| Compound | Space group | Case | Functional | Remark | Result |
|---|---|---|---|---|---|
| Ca2Pd3Zn | R-3m, no. 166 | Zr-for-Ca substitution, 1 out of 8 | DFT (PBEsol) | - | substitutional energy 0.9 eV |
| TaNbMoRh | F-43m, no. 216 | Ag-for-Rh substitution, 1 out of 8 | HSE06 hybrid DFT | - | density of states N(E) averaged over approximately EF ± 0.4 eV 0.648 states/eV per atom |
| Cs2RbK2LiBi2 | R3m, no. 160 | - | HSE06 hybrid DFT | - | calculated electronic band gap 0.8 eV |
| AgIn8 | I4/mmm | - | r2SCAN meta-GGA | - | density of states N(E) averaged over approximately EF ± 0.2 eV 0.420 states/eV per atom |
| VW2Si6 | C222, no. 21 | (001) slab, film thickness 19.3 Å | LDA (VWN) | - | density of states N(E) averaged over approximately EF ± 0.2 eV 0.415 states/eV per atom |
| Mg5Pd4Sn | P4/mmm | - | r2SCAN meta-GGA | - | density of states N(E) averaged over approximately EF ± 0.2 eV 0.311 states/eV per atom |
| Cu3Au2Sn | C2, no. 5 | - | r2SCAN meta-GGA | - | enthalpy of formation 0.0 eV atom⁻¹ |
| Fe4PdNi7 | P-1 | (001) surface, 6.1 Å film | PET-OMat-S (machine-learned potential) | - | γ_surf 2.2 J m⁻² |
| monoclinic Ga2Se3 | - | Sc-for-Ga substitution (site 2 of 2), 1 out of 20 | MS0 | doubtful: it includes the strain energy of another functional's geometry | substitutional energy -2.1 eV |
| Ga6N3P2As | C222, no. 21 | S-for-P substitution, 1 out of 4 | DFT (PBEsol) | - | substitutional energy 0.1 eV |
| Mg2AgF5 | Cmcm, no. 63 | neutral vacancy on the F sublattice (site 1 of 3), cell size N_atoms = 48 | r2SCAN meta-GGA | - | cell spin magnetic moment 1 μB; highest spin moment of any atom 0.178 μB |
| HfZrFe4 | F-43m, no. 216 | neutral vacancy on the Zr sublattice, supercell size: 24 atoms, reference: pure elements | r2SCAN meta-GGA | - | defect formation energy 3.7 eV |
| VW2CN2 | P-6m2, no. 187 | (11-20) slab, film thickness 5.7 Å | DFT (PBEsol) | - | calculated electronic band gap 0.0 eV |
| La2PtAl3 | R-3m | In substituting for Al, 1 in 12 | r2SCAN meta-GGA | - | a 5.690 Å; c-axis length 13.77 Å; doped-site bond distance d_avg, averaged over the 6 nearest neighbours 2.923 Å; relative change in volume per atom 1.511 % |
| Ca3LaPt8 | P1, no. 1 | neutral vacancy on the Pt sublattice (site 4 of 4), cell size N_atoms = 36 | vdW-DF-cx | - | density of states N(E) averaged over approximately EF ± 0.4 eV 0.584 states/eV per atom |
| TaSnS2Se2 | P-3m1 | neutral Sn-on-Ta antisite, 24-atom cell | r2SCAN+D3(BJ) | - | average outward breathing displacement of the defect's nearest neighbours 0.072 Å; maximum atomic displacement in the host lattice 0.091 Å |